First-principles data

DFT-PBEsol predicts that neutral V_Si in Nb1 Sc1 Si1 in No. 139 (30-site supercell, all Δμ = 0 relative to the elemental phases) has a formation energy E_f of 3.1 eV. DFT-r2SCAN predicts that neutral Au_Pt in Au1 Ca2 Pt1 in No. 225 (32-site supercell, all Δμ = 0 relative to the elemental phases) has a formation energy E_f of 0.3 eV. DFT-HSE06 predicts that a neutral U-on-Ni antisite in UNi4Al in F-43m (24-atom cell, from the pure elements) (remark: doubtful: it includes the strain energy of another functional's geometry) has a formation energy E_f of 0.9 eV. SevenNet-0 (machine-learned potential) gives neutral La_Ga in Cu3 Ga1 La2 in No. 69 (36-site supercell, all Δμ = 0 relative to the elemental phases) a formation energy E_f of 1.9 eV. r²SCAN+SOC predicts that neutral V_Ag in Ag1 Al3 Ta2 in No. 194 (36-site supercell, all Δμ = 0 relative to the elemental phases) (remark: doubtful: it includes the strain energy of another functional's geometry) has a formation energy E_f of 0.8 eV. BEEF-vdW gives neutral V_Sn (10-fold site) in Ag1 Sn5 in No. 69 (24-atom cell, Ag-rich growth conditions) (remark: doubtful: it includes the strain energy of another functional's geometry) a formation energy E_f of 0.0 eV. DFT-PBEsol predicts that a neutral Al vacancy (7-fold site) in LaY2Cu2Al7 in C2/m (36-atom cell, from the pure elements) has a formation energy E_f of 2.2 eV. PET-OMat-S (machine-learned potential) predicts that a neutral Ta vacancy (next to 6 Co and 6 Ru) in Ta2NbRu4Co5 in Pm (24-atom cell, from the pure elements) has a formation energy E_f of 4.1 eV. DFT-PBEsol predicts that neutral Cu_i in Ag7 Cu1 in No. 139 (32-atom cell, Ag-rich growth conditions) has a formation energy E_f of 1.8 eV. DFT-PBEsol predicts that neutral Ga_i in Al4 Ba2 Ga3 Ge1 in No. 115 (40-site supercell, all Δμ = 0 relative to the elemental phases) has a formation energy E_f of 2.3 eV. PET-OMAD-S (machine-learned potential) predicts that neutral Ti_Ta (site 1 of 2) in C8 Nb1 Ta3 Ti4 in No. 2 (32-site supercell, all Δμ = 0 relative to the elemental phases) has a formation energy E_f of -0.5 eV. MS-PBEl gives neutral V_Sr in Ir4 Sn4 Sr3 in No. 121 (33-site supercell, all Δμ = 0 relative to the elemental phases) (remark: doubtful: it includes the strain energy of another functional's geometry) a formation energy E_f of 2.3 eV. DFT-r2SCAN gives neutral Mo_i in Al1 Mo1 O8 Sr4 in No. 65 (28-site supercell, all Δμ = 0 relative to the elemental phases) (remark: doubtful) a formation energy E_f of 7.4 eV. DFT (LDA) gives neutral V_As (site 3 of 5) in As5 Ga8 P3 in No. 160 (48-site supercell, all Δμ = 0 relative to the elemental phases) (remark: doubtful: it includes the strain energy of another functional's geometry) a formation energy E_f of 3.3 eV. PET-OMat-S (machine-learned potential) predicts that neutral Te_Pb (site 2 of 3) in Cd1 Pb3 Sn3 Te7 in No. 1 (28-site supercell, all Δμ = 0 relative to the elemental phases) has a formation energy E_f of 1.3 eV. SevenNet-0 (machine-learned potential) gives a neutral O vacancy (next to 2 Ti) in Ba3ZrTi2O9 in Amm2 (30-atom cell, from the pure elements) a formation energy E_f of 5.2 eV.